HSE06 gives Sr on Hf's site next to Ta on Hf's site in HfO2 in Pca21 (charge -2, spin 1/2, about C1 symmetry, nucleus: Hf with 7 O at 2.03 to 2.25 Å, 3.37 Å from the atom with the most spin) (remark: hardly checked against measurements for such a metal; the electron may be partly the host's own; the isotropic part lacks core polarization) a ¹⁷⁷Hf principal hyperfine coupling constant (smallest in magnitude) of 7.64 MHz, a ¹⁷⁷Hf HFC principal value Aii (second largest in magnitude) of 8.30 MHz and a largest-magnitude principal value of the ¹⁷⁷Hf hyperfine tensor of 8.71 MHz. HSE06 predicts that La on the Zr site paired with La on the Zr site in HfZrO₄ in Pc (polar orthorhombic phase, Hf and Zr in alternate (001) planes, charge -1, spin 1/2, about C1 symmetry, nucleus: Hf with 7 O at 2.00 to 2.36 Å, 2.08 Å from the atom with the most spin) (remark: this charge is never the stable one; the isotropic part lacks core polarization) has a ¹⁷⁷Hf principal hyperfine coupling constant (smallest in magnitude) of -22.0 MHz, a ¹⁷⁷Hf HFC principal value Aii (second largest in magnitude) of -22.5 MHz and a largest-magnitude principal value of the ¹⁷⁷Hf hyperfine tensor of -25.2 MHz.